When Sr2MgAg3Al4 (space group P-4m2, no. 115) is calculated with DFT (r2SCAN), the field gradient Vzz (Sr) is 2.81 ×10²¹ V/m², the field gradient's asymmetry (Sr) is 0.20, the quadrupole coupling size (Sr) is 20.7 MHz, the highest NQR line (Sr) is 3.44 MHz, the field gradient Vzz (Mg) is -0.73 ×10²¹ V/m² and the field gradient's asymmetry (Mg) is 0.00.
When PrHo3S6 (space group P2_1/m, no. 11) is calculated with DFT (r2SCAN), the bulk modulus is 79 GPa.
When Cs2Cu2Si8O19 (space group P2_1/m, no. 11) is calculated with r2SCAN+U, the energy of formation is -2.8 eV/atom.
We ran r2SCAN+rVV10 on LiNpI6 (space group P-31m) and found that its energy of formation is -1.0 eV/atom.